Calculated properties

When Sc2Co4MgZn [Amm2] is calculated with optB88-vdW (remark: doubtful: it includes the strain energy of another functional's geometry), the energy of mixing from ScCo2Zn and ScCo2Mg in the Cmcm structure is 9.303 meV/atom.